Calculated properties

| Formula | Space group | System | Method | Remark | Result |
|---|---|---|---|---|---|
| PbSnCl4 | R-3m | - | DFT-LDA | - | computed direct gap Eg,dir 2.360 eV |
| monoclinic VPtS4 | P2/m | - | DFT-LDA | - | electronic DOS in a window of about ±0.2 eV centered on the Fermi energy 0.438 states/eV per atom; spin polarisation in the vicinity of the Fermi level 71.81 %; maximum atom-resolved spin moment 1.006 μ_B |
| TiTa | Cmmm | +1.5% uniaxial strain along [100] | MACE-MPA-0 (machine-learned potential) | - | atomic volume 18 Å3/atom |
| trigonal Hf2SSe3 | P3m1 | -0.5% isotropic strain within the (0001) plane | PBE+D3(BJ) | - | lattice strain perpendicular to the (0001) planes 0.193 % |
| Na2La2Si3O10 | I4/mmm | -2.4% biaxial strain in the (001) plane, other dimensions held | r²SCAN | - | ⟨dNN⟩ 1.863 Å; shortest Na nearest-neighbour distance 2.228 Å; longest Na–neighbour distance in the first coordination sphere 2.446 Å |
| monoclinic Mg5HgO6 | C2/m | - | MACE-MPA-0 (machine-learned potential) | without LO-TO splitting | highest Γ-point phonon frequency 570 cm-1 |
| orthorhombic AgCuAu2Sn2 | Immm | -1.5% uniaxial strain parallel to [001] | GGA-PBE | - | computed VBM–CBM gap 0.0 eV |
| rhombohedral Ga4TeSeS2 | R3m | - | SevenNet-0+D3(BJ) (machine-learned potential) | - | stiffness matrix element C44 6.92 GPa; VRH Poisson's ratio 0.267 |
| monoclinic CoNi3GeSi3 | Pm | cell parameters taken from PdNi3GeSi3 | BLYP | - | electronic DOS in a window of about ±0.2 eV centered on the Fermi energy 0.383 states/eV per atom |
| Pb2SeTe | R3m | on the lattice of Hg2SeTe | SevenNet-l3i5 (machine-learned potential) | - | lowest ω_opt(Γ) (< 0 if imaginary) 22.84 cm-1 |
| rhombohedral RbLiBi2O6 | R32 | - | GGA-PBE | doubtful: it includes the strain energy of another functional's geometry | enthalpy of formation -1.0 eV/atom |
| cadmium selenide | - | ultrathin sheet | GGA-PBEsol | - | VBM depth below vacuum 5.1 eV |